DFT results

compound	space group	case	method	result
W3O5	C2/m	-	r²SCAN	calculated density 10.01 g/cm³; signed distance to the hull of all other phases (positive above) 112 meV atom⁻¹; cohesive energy per atom 6.62 eV/atom
SrPtSe2	P2_1/c	-	r²SCAN	cell volume per atom 26 Å^3/atom
GeTa2O6	C2/c	-	r²SCAN	calculated density 7.77 g/cm³; cohesive energy per atom 6.78 eV/atom
La4Tc3O12	R-3	(10-17) surface	r²SCAN	specific surface energy 1.3 J/m²
LiLuO2	Pnma	-	a fit to the RPA's screening (on r2SCAN's bands)	inverse range of the dielectric screening 1.41 Å⁻¹
Be4SiN4	Pmma	(010) surface	r²SCAN	specific surface energy 2.2 J/m²
PrAuSbAs	P4/nmm	-	r²SCAN	bulk elastic modulus 82 GPa
Li2MnSiO4	Pc	-	HSE	calculated E_g^dir 4.85 eV; calculated density 3.13 g/cm³; signed distance to the hull of all other phases (positive above) 6 meV atom⁻¹